First-principles data

* Sn2Si4C5Ge in Pmm2, at 5 GPa: DFT-PBEsol density of states N(E) averaged over approximately E_F ± 0.4 eV 0.098 states/eV per atom
* ordered Ti2MnRh2AuAl1.5Ga0.5 in Fmm2, +3% uniaxial strain along [010]: HSEsol density of states N(E) averaged over approximately E_F ± 0.4 eV 0.256 states/eV per atom